Calculations on MgVTeO6 (P-31c) with DFT (r2SCAN) yield an electron effective mass of 3.30 m₀. With r2SCAN+U+rVV10, we obtain for Cl6InMn (C2) an electron effective mass of 2.90 m₀. Calculations on Cs2Cu4La4S9 (C2/m) with r2SCAN+rVV10 yield an electron effective mass of 0.90 m₀. With r2SCAN+rVV10, we obtain for RbHoSnBr6 (P312) an electron effective mass of 1.50 m₀. With r2SCAN+rVV10, we obtain for Na2SiO2(OH)2·4H2O (P-1) an electron effective mass of 0.52 m₀. Calculations on AtCaH (P4/nmm) with r2SCAN+rVV10 yield an electron effective mass of 0.50 m₀. Calculations on Ba2BiInTe5 (Cmc2_1) with r2SCAN+rVV10 yield an electron effective mass of 0.22 m₀. With r2SCAN+rVV10, we obtain for Ba2Te3O8 (C2/c) an electron effective mass of 3.00 m₀. Calculations on CsNaSbTl (R3m) with r2SCAN+rVV10 yield an electron effective mass of 0.40 m₀. Calculations on C2H9GaN2 (Cc) with r2SCAN+rVV10 yield an electron effective mass of 2.00 m₀. With r2SCAN+rVV10, we obtain for Ba2SeTe (Pmmn) an electron effective mass of 0.41 m₀. With r2SCAN+U, we obtain for Fe2O8V3 (Cmc2_1) an electron effective mass of 22.00 m₀. Calculations on In3Li4O8Rh (R-3m) with DFT (r2SCAN) yield an electron effective mass of 1.30 m₀. With r2SCAN+rVV10, we obtain for C24H20I2N4O10 (P-1) an electron effective mass of 6.30 m₀. With DFT (r2SCAN), we obtain for Li2O6PbTe (Pnn2) an electron effective mass of 0.46 m₀. With r2SCAN+rVV10, we obtain for Cl6InK2Pm (R3) an electron effective mass of 3.10 m₀. Calculations on C14H10O2 (P-1) with r2SCAN+rVV10 yield an electron effective mass of 15.00 m₀. Calculations on Cs3Hg2MnCl9 (R-3m) with r2SCAN+U+rVV10 yield an electron effective mass of 0.41 m₀. Calculations on Br3Sm (Cmcm) with r2SCAN+rVV10 yield an electron effective mass of 1.10 m₀. With DFT (r2SCAN), we obtain for Ag2O3Se (P2_1/c) an electron effective mass of 0.96 m₀. With r2SCAN+rVV10, we obtain for C7H9N3S (P2_1/c) an electron effective mass of 2.40 m₀. With r2SCAN+rVV10, we obtain for C13H18ClNO2S (P-1) an electron effective mass of 14.00 m₀. With DFT (r2SCAN), we obtain for Ca2Cl3GeLaS4 (Cmc2_1) an electron effective mass of 0.81 m₀. Calculations on F12Ga3Rb2Tl (R-3m) with DFT (r2SCAN) yield an electron effective mass of 1.50 m₀. With r2SCAN+rVV10, we obtain for Cl3FMgTl2 (Immm) an electron effective mass of 0.39 m₀. With r2SCAN+U, we obtain for Ba3BiFe2O8 (P-3m1) an electron effective mass of 1.00 m₀. Calculations on AuInMg2S4 (I-42m) with DFT (r2SCAN) yield an electron effective mass of 0.22 m₀. With r2SCAN+rVV10, we obtain for CdK2Sb2Sr (Pmc2_1) an electron effective mass of 0.15 m₀. Calculations on F5MgNi (C2/c) with r2SCAN+U yield an electron effective mass of 3.60 m₀. With DFT (r2SCAN), we obtain for Ca3FN3Si (C2/c) an electron effective mass of 0.53 m₀. Calculations on Ca5SnS6 (C2/m) with DFT (r2SCAN) yield an electron effective mass of 0.47 m₀. Calculations on orthorhombic SiS2 (Ibam) with r2SCAN+rVV10 yield an electron effective mass of 0.91 m₀.